First-principles data

Q: What does LAK on r2SCAN geometries give for a Ga atom (bonded to 5 O; to 4 O without the defect; 2.42 Å from the defect) at interstitial H (charge -1; as a hydroxyl; nearest metals Zn at 2.4 Å, Ga at 2.4 Å, Zn at 2.6 Å, Ga at 2.9 Å and Zn at 3.2 Å) in amorphous In-Ga-Zn oxide (In:Ga:Zn = 1:3:6) (remark: such values missed their lab check; a learned potential made the glass; it may ionize in a larger cell; metals trap two of the electrons, and in HSE06 such forms are almost never as stable as charge +1)?
A: The ⁷¹Ga NMR quadrupolar coupling parameter C_Q is 20.0 MHz.

Q: What does DFT-r2SCAN give for an O atom (bonded to 4 Zn; 3.39 Å from the defect) at an O vacancy (charge +2; the missing O was bonded to 4 Zn; nearest metals Zn at 1.7 Å, Zn at 2.1 Å, Zn at 2.9 Å, Zn at 2.9 Å and Zn at 3.0 Å) in amorphous oxide of In and Zn in the atomic ratio 1:5 (remark: not checked against measurements; a learned potential made the glass; without the cell's charged background, about 0.2 eV higher per unit of positive charge; with the core hole its sign may differ)?
A: The O 1s binding energy shift in the initial-state approximation, relative to the O mean in the pristine film is -0.36 eV and the initial-state contribution to the O 1s binding energy shift, referenced to the same atom with no defect present is -0.01 eV.

Task: estimate the RPBE//rev-vdW-DF2 result for the reaction Ru(cyclo[C(CH2CH3)CCHCHCH])* → Ru* + cyclo[C(CH2CH3)CCHCHCH]* on Ru(10-15) (remark: this method puts whole depositions too far uphill).
Answer: reaction energy E_rxn, non-interacting separate adsorbates 0.30 eV

Task: estimate the ωB97M-V/SMD//B3LYP-D4 with no outer waters result for the [ZrCl(OH)(H2O)6]²⁺ complex in water (dodecahedral, S = 0).
Answer: IAO charge on Zr 1.69 e, net charge on the Cl ligand from IAO population analysis -0.51 e, IAO partial charge of the OH ligand -0.38 e, mean IAO partial charge on the H₂O ligands 0.20 e and most positive IAO partial charge among the hydrogen atoms 0.447 e

Task: estimate the PBEsol (partly with r2SCAN force constants) + T-matrix and Boltzmann transport result for an Au_Al center in wurtzite aluminum nitride (space group No. 186) (q = -2, defect density 1×10²⁰ cm⁻³, without phonon-carrier scattering) (remark: the same calculation in r2SCAN missed its lab check on dopants that give free carriers; the defect's scattering is probably a little low; from a small supercell, whose images affect the defect strongly; rough, as an atom is too loosely held to be harmonic).
Answer: avg. phonon-defect relaxation rate 1/τ_def (f = 2 THz) 320 ns⁻¹, avg. phonon-defect relaxation rate 1/τ_def (f = 3 THz) 19 ns⁻¹, avg. phonon-defect relaxation rate 1/τ_def (f = 4 THz) 24 ns⁻¹, avg. phonon-defect relaxation rate 1/τ_def (f = 6 THz) 110 ns⁻¹, avg. phonon-defect relaxation rate 1/τ_def (f = 8 THz) 160 ns⁻¹ and avg. phonon-defect relaxation rate 1/τ_def (f = 12 THz) 160 ns⁻¹

Q: What does DFT-PBEsol give for Au on Al's site in theta-CuAl2 (space group I4/mcm) (remark: not checked against measurements)?
A: The relaxation volume is 0.6 Å3, the formation energy sensitivity to equibiaxial tensile strain in the (001) plane, ∂E_form/∂ε is -48 meV/% and the dE_f/dε (uniaxial stress ∥ [100], tensile ε > 0) is -16 meV/%.

Task: estimate the transition-state theory on ωB97M-V//r2SCAN+rVV10 with a CCSD(T) cluster correction result for the reaction O-H* + B2H6 → O-B2H5* + H2 (first ligand exchange) on hydroxylated α-cristobalite SiO2(101) with 4.9 single silanols per nm² (surface supercell of 1.63 nm²) (remark: r2SCAN+rVV10 missed its lab check on barriers; a lower path may exist; other bonds change too).
Answer: log10 of the rate coefficient in s⁻¹ for crossing the barrier out of the adsorbed state at 300 °C 2.3 and log10 of the rate coefficient in s⁻¹ for crossing the barrier out of the adsorbed state at 400 °C 3.7

Task: estimate the RPBE//r2SCAN+rVV10 result for the reaction O-H* + (O)2Hf(NMe2)2* → (O)3Hf(NMe2)* + HNMe2 (later ligand exchange; following O-H* + Hf(NMe2)4 → O-Hf(NMe2)3* + HNMe2 and then O-H* + O-Hf(NMe2)3* → (O)2Hf(NMe2)2* + HNMe2; the grafted Hf is bonded to four O of the surface) on hydroxylated monoclinic HfO2(-111) surface with terminal and bridging OH densities of 2.3 and 2.3 nm⁻², respectively (surface supercell of 1.31 nm²) (remark: not checked against measurements; may be largely strain; the initial surface has a lower form).
Answer: net reaction energy to the desorbed, separated products 1.07 eV and reaction energy ΔE before by-product desorption, products adsorbed 0.05 eV

Task: estimate the scalar-relativistic ωB97M-V result for an isolated neutral Al–Cs atom pair (lowest potential curve found, separated-atom asymptote set to zero) (remark: not checked against measurements).
Answer: pair potential V(r) at r = 0.25 Å 7568.6 eV, pair potential V(r) at r = 0.3 Å 5047.4 eV, pair potential V(r) at r = 0.35 Å 3480.5 eV, pair potential V(r) at r = 0.4 Å 2451.3 eV, pair potential V(r) at r = 0.45 Å 1778.5 eV and pair potential V(r) at r = 0.5 Å 1327.9 eV

Task: estimate the optB88-vdW on rev-vdW-DF2 geometries result for an ordered monolayer of the thiol C11H24S (R-SH → RS* + ½ H2, R = undecyl) on bare Ag(111) substrate (surface density 5.56 molecules per nm², 2 in each cell) (remark: not checked against measurements; noisy by about 0.05 eV).
Answer: substrate work function before coating 4.79 eV

Q: What does ωB97M-V/SMD//B3LYP-D4 give for silicon nitride Si-N scission by OH⁻ with N(CH3)4⁺ (aqueous, cluster model Si(OH)3-NHSiH3) (with 3 extra waters treated explicitly, 1 mol L⁻¹ preassembled etchant, via an associative path other than the lowest path identified) (remark: this method missed its lab check; ωB97M-V's Si-N barriers are far below those from measured etch rates)?
A: The ΔG‡(25 °C, largest rise from reactants or any earlier minimum) is 67.2 kJ mol⁻¹.

Task: estimate the PBEsol+SOC + Landauer transport result for the Σ81 (778)[1-10] symmetric tilt grain boundary in bcc W (remark: the same calculation in r2SCAN missed its lab check).
Answer: resistance-area product 1.32 fΩ m², mean electron reflection probability 51.1 % and area-normalised Landauer conductance, G/A 0.3874 ×10¹⁵ S/m²

Task: estimate the r2SCAN+rVV10 result for a free-standing (110) film of 7 cation layers cut from polar orthorhombic (Pca21) ZrO2 (polar axis c, bare) (remark: not checked against measurements).
Answer: polar displacement in the middle of the film as a fraction of the bulk value, along the bulk displacement direction 100 %, size of the in-plane polar shift between the cation and anion sublattices in the middle of the film 0.289 Å and absolute value of the out-of-plane polar displacement u_OOP (cations relative to anions, slab centre) 0.003 Å

Q: What does r2SCAN+rVV10 give for lone Ag atom on a substrate-free pristine 1H-WSe2 single layer (adsorption site, 81-atom periodic sheet)?
A: The E_HOMO − E_vac (atom side) is -4.30 eV and the E_LUMO − E_vac (atom side) is -3.77 eV.

Task: estimate the ωB97M-V without VV10//ωB97X-D3(BJ) result for gaseous SnH2(OH2) (name: aquadihydridotin) (remark: not checked against measurements).
Answer: mean electronic polarisability at zero frequency 8.85 Å3

Q: What does DFT-HSE06 give for a Si dangling bond (backed by two N and one O) with Sb in place of the Si near the interface of SiO2 on Si3N4 (d_int = 0.7 Å (in a-Si3N4, from interface #2)) (remark: one site in one model)?
A: The net spin magnetic moment in charge state -1 is 1 μB, the nearest-neighbor distance of the Sb atom, to N, charge state -1 is 1.971 Å, the partial charge of the antimony atom from intrinsic atomic orbitals, charge state -1 is 0.94 e and the maximum on-site spin moment from Hirshfeld partitioning, on Sb, charge state -1 is 0.61 μB.

Task: estimate the ωB97M-V//ωB97X-D3(BJ) result for gaseous V(O)Me3 (name: trimethyloxovanadium) (remark: not checked against measurements; unsure, as CCSD(T) disagrees).
Answer: vertical detachment energy of the anion 2.10 eV

Q: What does r2SCAN+rVV10 give for a rutile-type TiO2–SnO2 superlattice with (100) interfaces (2 and 1 cation planes in turn, stress-free, space group Pnn2, the ideal rutile cell's axes) (remark: not checked against measurements; the rutile cell can't hold a distortion that may lower it; functionals disagree on how polar it is; the cell is polar, so this may be a frozen ferroelectric's response; undoped rutile TiO2 comes out much too soft)?
A: The ionic polarization calculated from formal charges is 10.5 μC/cm².

Q: What does ωB97M-V//r2SCAN+rVV10 give for atomic N adsorbed on Si0.5Ge0.5(100)-(2×1), with one H on each dimer atom (coverage 0.82 per nm², reacted: NH (with H from the surface, on Si)) (remark: not checked against measurements; one random arrangement of the alloy; other products may be lower)?
A: The energy change on reactive adsorption of the gas-phase molecule (negative if exothermic) is -4.58 eV.

Task: estimate the rev-vdW-DF2 result for the decomposition of SiCl2F* into SiCl2* and F* over Ni/Si-terminated NiSi(010) (lattice constants ordered b < a < c) (remark: this method missed its lab check).
Answer: activation energy (E_a) relative to the adsorbed reactant state 0.44 eV

Task: estimate the r2SCAN+rVV10//rev-vdW-DF2 result for Ti(N(CH3)2)Cl2 adsorbed on Si/Ti-terminated C54-TiSi2(131) (axes a < b < c) (remark: the same calculation in rev-vdW-DF2 missed its lab check).
Answer: formation energy with Ti(s), CH4(g), NH3(g), HCl(g) and H2(g) as reference species -4.95 eV

Task: estimate the RPBE ΔSCF on r2SCAN+rVV10 geometries result for a C atom (bonded to 3 H and C) of gaseous butanal (isolated molecular species).
Answer: carbon 1s ionisation energy referred to the vacuum level and calibrated against one measured line 290.75 eV and C 1s binding energy shift relative to C bonded to 4 H in gas-phase CH4 -0.09 eV

Task: estimate the RPBE on r2SCAN+rVV10 geometries result for Ru single atom on pristine 1T-phase PtSe2 monolayer, free-standing (remark: not checked against measurements; may not be converged; a trap on the path costs more to leave).
Answer: out-of-plane migration barrier through the layer from the landing site 0.42 eV

Task: estimate the r2SCAN+rVV10 result for polar orthorhombic (Pca21) Hf0.75Zr0.25O2 with La on 12.5% of the cation sites and compensating vacancies on 3.12% of the O sites (cell and ions relaxed to zero stress, single Hf21Zr7La4O62 SQS cell) (remark: not checked against measurements).
Answer: lattice constant a 5.278 Å, b-axis lattice parameter 5.101 Å and c lattice parameter 5.153 Å

Q: What does r2SCAN+rVV10 give for polar o-HfO2 with 25% of the cations replaced by Ce (unstressed, one Hf24Ce8O64 special quasi-random structure, single-domain, long axis labelled 1, positive 3 along the polarization relative to the fluorite parent phase)?
A: The clamped-ion piezoelectric constant e33 is 0.58 C m⁻², the internal-relaxation part of the piezoelectric stress coefficient e33 is -2.04 C m⁻² and the C33 (clamped-ion) is 421 GPa.

Task: estimate the RPBE result for a Ge_Ni center in B2 nickel monoaluminide (remark: not checked against measurements).
Answer: one third of the trace of the isotropic elastic dipole tensor, Tr(P)/3 (positive if the defect expands the lattice) 7.7 eV

Task: estimate the PBEsol on HSE06 geometries result for C on Si's site next to interstitial Co in diamond cubic Si (space group Fd-3m) (charge 0, spin 1/2, about C2v symmetry, nucleus: Si with 4 Si at 2.36 to 2.44 Å, 4.7 Å from the atom with the most spin, mean of 2 alike).
Answer: ∫(ρ↑ − ρ↓) dV over the atom's Voronoi cell 0.000 electrons

Task: estimate the DFT-r2SCAN result for an O atom (neighbours Ga at 1.91 Å (which has 5 O), Zn at 1.92 Å (4 O), In at 2.13 Å (5 O)) in low-density amorphous InGaZnO4 (5.53 g/cm³) (pristine structure from quench run 2) (remark: not checked against measurements; a learned potential made the glass).
Answer: O 1s binding energy shift in the initial-state approximation, relative to the O mean in the pristine film -0.43 eV

Task: estimate the DFT-r2SCAN result for a Re_Ni center in CaF2-type nickel disilicide (remark: not checked against measurements).
Answer: relaxation volume 5.4 Å3, formation energy sensitivity to equibiaxial tensile strain in the (001) plane, ∂E_form/∂ε -34 meV/% and dE_f/dε (uniaxial stress ∥ [100], tensile ε > 0) -10 meV/%

Task: estimate the rev-vdW-DF2 result for Ti(HCl)(NH2) adsorbed on TiN(100) exposing both N and Ti atoms (remark: some starts fell apart, so it may be short-lived).
Answer: nearest-neighbour Ti_ads–N_surf distance 1.90 Å, d_min(Ti_ads-Ti_surf) 2.83 Å, nearest-neighbour N_ads–Ti_surf distance 2.23 Å, r(Ti–Cl) within the adsorbate 2.39 Å, r(Cl–H) within the adsorbate 1.48 Å and r(Ti–N) within the adsorbate 2.02 Å

Task: estimate the HSE06-D3(BJ)//r2SCAN+rVV10 result for the reaction C3H8(g) → CH(CH3)2* + H* (dissociative adsorption; CH(CH3)2 goes to the Si atom and H to the C atom) at an atom of a step's edge and a top atom bonded to it (bare C and bare Si) on otherwise H-terminated 4H-SiC(0001) with bilayer steps (surface supercell of 2.62 nm²) (remark: not checked against measurements).
Answer: pre-reaction adsorption energy, negative when bound -0.48 eV and E_rxn (product vs. separated reactants) -2.83 eV

Q: What does binary-encounter-Bethe (BEB) theory on Hartree-Fock orbitals with an ωB97M-V threshold give for gaseous Mo(PF3)2 (name: bis(trifluorophosphine)molybdenum) (remark: not checked against measurements; Hartree-Fock's electronic state may differ from DFT's; a ground state's spin is unsure)?
A: The total EI cross section (8 eV) is 0.0461 Å², the total EI cross section (10 eV) is 0.553 Å², the total EI cross section (12 eV) is 1.43 Å², the total EI cross section (15 eV) is 2.66 Å², the total EI cross section (20 eV) is 4.74 Å² and the total EI cross section (30 eV) is 9.25 Å².